Compound, Case, Theory, Remark, Segregation energy from the film's middle (negative if favorable) [eV per Y]
free-standing (110)-cut membrane of rutile-structured TiO2 (P42/mnm) comprising 6 cationic layers, "2×1, bare, 1 Y for Ti and 1 interstitial H per cell (38 Å²), dopants in the cation layer just beneath the outermost one", PBEsol on r2SCAN+rVV10 geometries, the same calculation in r2SCAN+rVV10 missed its lab check, -0.166